With r²SCAN, we obtain for Ni12CoGe3 (space group P4/mmm, No. 123) a Ge 4p orbital occupancy per atom of 3.1 and a germanium 4p band centre (filled states only, Fermi level at zero) of -5.02 eV.
With r²SCAN, we obtain for ScTi4Rh5 (space group P4/mmm) a Sc 3d orbital occupancy per atom of 1.8, a scandium 3d band centre (filled states only, Fermi level at zero) of -2.54 eV, a Ti 3d orbital occupancy per atom of 2.7, a titanium 3d band centre (filled states only, Fermi level at zero) of -2.91 eV, a Rh 4d orbital occupancy per atom of 8.3 and a rhodium 4d band centre (filled states only, Fermi level at zero) of -3.52 eV.
Calculations on C16H26O2S2 (space group P-1, No. 2) with r2SCAN+rVV10 yield a S 3p orbital occupancy per atom of 2.8 and a band center ε_3p − E_VBM of occupied S states of -4.34 eV.
Calculations on In7Pt4Sr3 (space group C2/m, No. 12) with r²SCAN yield a Pt 5d orbital occupancy per atom of 9.2, a platinum 5d band centre (filled states only, Fermi level at zero) of -3.09 eV, an In 5s orbital occupancy per atom of 1.2, an indium 5s band centre (filled states only, Fermi level at zero) of -5.65 eV, an In 5p orbital occupancy per atom of 2.2 and an indium 5p band centre (filled states only, Fermi level at zero) of -2.99 eV.
With r2SCAN+rVV10, we obtain for C7H6S4 (space group P21/c, No. 14) a C 2p orbital occupancy per atom of 3.1, a H 1s orbital occupancy per atom of 0.7, a band center ε_1s − E_VBM of occupied H states of -5.50 eV, a S 3p orbital occupancy per atom of 3.9 and a band center ε_3p − E_VBM of occupied S states of -3.74 eV.
With r²SCAN, we obtain for Y2HfO5 (space group P21/c) an Y 4d orbital occupancy per atom of 1.2, a band center ε_4d − E_VBM of occupied Y states of -2.36 eV, a Hf 5d orbital occupancy per atom of 1.8, a band center ε_5d − E_VBM of occupied Hf states of -3.07 eV, an O 2p orbital occupancy per atom of 4.9 and a band center ε_2p − E_VBM of occupied O states of -1.87 eV.
With r²SCAN, we obtain for MoWNb3 (space group C2/m, No. 12) a Nb 4d orbital occupancy per atom of 4.2, a niobium 4d band centre (filled states only, Fermi level at zero) of -1.97 eV, a W 5d orbital occupancy per atom of 4.9, a tungsten 5d band centre (filled states only, Fermi level at zero) of -2.01 eV, a Mo 4d orbital occupancy per atom of 5.3 and a molybdenum 4d band centre (filled states only, Fermi level at zero) of -1.93 eV.
Calculations on Ir3NiLa4 (space group Pmm2, No. 25) with r²SCAN yield an Ir 5d orbital occupancy per atom of 8.1 and an iridium 5d band centre (filled states only, Fermi level at zero) of -2.31 eV.
With r²SCAN, we obtain for Sc3Zn7Ga2 (space group R-3m) a Ga 4p orbital occupancy per atom of 3.0 and a gallium 4p band centre (filled states only, Fermi level at zero) of -3.84 eV.
Calculations on AgMo2O13P3 (space group P21/c, No. 14) with r2SCAN+U yield an Ag 4d orbital occupancy per atom of 9.9, a band center ε_4d − E_VBM of occupied Ag states of -1.44 eV, a Mo 4d orbital occupancy per atom of 3.5, a band center ε_4d − E_VBM of occupied Mo states of -4.82 eV, a P 3p orbital occupancy per atom of 1.1 and a band center ε_3p − E_VBM of occupied P states of -6.61 eV.
With r²SCAN, we obtain for ZrPtGa2 (space group Cmcm) a Ga 4p orbital occupancy per atom of 2.3 and a gallium 4p band centre (filled states only, Fermi level at zero) of -4.13 eV.
With r²SCAN, we obtain for Ga9Co2Y3 (space group Immm, No. 71) a Ga 4p orbital occupancy per atom of 2.2 and a gallium 4p band centre (filled states only, Fermi level at zero) of -3.63 eV.
Calculations on barium bismuth oxyborate (BaBiBO4) (space group P21/m, No. 11) with r²SCAN yield a Ba 5p orbital occupancy per atom of 5.9, a band center ε_5p − E_VBM of occupied Ba states of -11.05 eV, a Bi 6s orbital occupancy per atom of 1.7, a band center ε_6s − E_VBM of occupied Bi states of -8.46 eV, a Bi 6p orbital occupancy per atom of 1.5 and a band center ε_6p − E_VBM of occupied Bi states of -3.44 eV.
With r²SCAN, we obtain for ordered CaIrIn1.5Al0.5 (space group Cm, No. 8) an Ir 5d orbital occupancy per atom of 8.4, an iridium 5d band centre (filled states only, Fermi level at zero) of -2.33 eV, an In 5s orbital occupancy per atom of 1.2, an indium 5s band centre (filled states only, Fermi level at zero) of -5.75 eV, an In 5p orbital occupancy per atom of 2.3 and an indium 5p band centre (filled states only, Fermi level at zero) of -2.93 eV.
Calculations on MnVB (space group P-62m, No. 189) with r²SCAN yield a V 3d orbital occupancy per atom of 3.9, a vanadium 3d band centre (filled states only, Fermi level at zero) of -2.41 eV, a Mn 3d orbital occupancy per atom of 5.9, a manganese 3d band centre (filled states only, Fermi level at zero) of -2.03 eV, a B 2p orbital occupancy per atom of 2.7 and a boron 2p band centre (filled states only, Fermi level at zero) of -3.65 eV.
With r²SCAN, we obtain for Ba5LaO6 (space group C2/m) an O 2p orbital occupancy per atom of 5.2 and an oxygen 2p band centre (filled states only, Fermi level at zero) of -4.12 eV.